First-principles data

r²SCAN+U, with Eu²⁺ and U = 5 eV predicts that CaEu2(BO3)2 (R-3m, rhombohedral) has a position of the lowest empty 4f level by r2SCAN+U of 12.1 eV and a position of the highest filled 4f level by r2SCAN+U of 1.3 eV. r²SCAN+rVV10 gives Li2Lu3P4 (R-3m) a volume of 19.2 Å³ per atom.